DFT results

Calculations on a Mn_i center in diamond cubic Si with DFT-HSE06 yield a net spin moment (charge +2) of 5 μB, a net spin moment (charge +1) of 4 μB and a net spin moment (charge 0) of 3 μB.

Calculations on a Cl_O center in wurtzite ZnO (P6_3mc) with DFT-HSE06 yield a net spin moment (charge +1) of 0 μB.

With DFT-HSE06, we obtain for the Hf_Zr–O_i center in monoclinic ZrO2 a net spin moment (charge +2) of 0 μB, a net spin moment (charge 0) of 0 μB and a net spin moment (charge -2) of 0 μB.

With DFT-HSE06, we obtain for the C_O–C_O center in monoclinic HfO2 (P2_1/c) (remark: a level of C_O–C_O may be missing) a net spin moment (charge +2) of 0 μB, a net spin moment (charge +1) of 1 μB, a net spin moment (charge 0) of 0 μB, a net spin moment (charge -1) of 1 μB, a net spin moment (charge -2) of 0 μB and a net spin moment (charge -4) of 0 μB.